Simulation summary

- Co(0001) in contact with AlF₃(011̄2): r2SCAN+rVV10 metal–substrate distance 2.10 Å
- face-centered cubic Pd(111)/cubic spinel ZnAl₂S₄(110) Schottky contact, coincidence cell 2: r2SCAN+rVV10 with HSE06 band edges (remark: this method failed a lab check: a barrier's change between two metals on one substrate) n-type barrier height 1.43 eV, p-type barrier height 1.99 eV
- hexagonal Mg(0001) grown on A15 W(111): r2SCAN+rVV10 W_sep 2.99 J/m^2, shortest nearest-neighbor distance across the interface 2.67 Å, Φ(Mg) − Φ(W) -0.633 eV
- film of cubic antiperovskite Sr₃BiN(100) on scheelite-type SrZnF₄(001): r2SCAN+rVV10 with HSE06 band edges valence band discontinuity ΔEv (positive if higher in Sr₃BiN) 6.79 eV, conduction band discontinuity ΔEc (positive if higher in Sr₃BiN) -0.145 eV